Simulation summary

Q: What does TASK give for O vacancy near the amorphous Y2O3/amorphous SiO2 interface (0.2 Å into the amorphous SiO2 from interface 1, at a site bonded to 2 Si + 1 Y) (remark: one site in one model; a metastable level in HSE06; not converged with the cell's size; the same calculation in HSE06 missed its lab check)?
A: The +2/+1 trap level above the valence band edge of amorphous Y2O3 is 1.52 eV.